Simulation summary

* Sr₁₆Cu₈O₁₆(BO₃)(CO₃)₇ (space group P1): r²SCAN average volume per atom 12.5 Å³ per atom
* LaSc2Co (space group P4/mmm): r²SCAN Im ε_inter at ħω = 3 eV 11, Im ε_inter at ħω = 5 eV 5.8
* Cs₃USe₄ (space group P2/c): HSE06 calculated band gap Eg 1.98 eV
* Cs₂PuI₄Br₂ (space group C2/m): r²SCAN+rVV10 magnetic moment per atom 0.00 μB/atom
* SnGe₂TeSe₂ (space group Cmc2₁): r²SCAN+rVV10 calculated SOC-corrected minimum direct gap 0.56 eV
* UIrGa₅ (space group P4/mmm): r²SCAN average net Bader charge per U atom 1.25 e, average net Bader charge per Ir atom -1.45 e, average net Bader charge per Ga atom 0.04 e
* Hf₆FePt₂ (space group Amm2): r²SCAN reflectivity at 450 nm 53 %, reflectivity at 550 nm 52 %, reflectivity at 633 nm 54 %, reflectivity at 650 nm 54 %
* Hf₂Rh₅Au (space group Pbam): r²SCAN resistivity × MFP, worst axis 12.9 ×10⁻¹⁶ Ω m²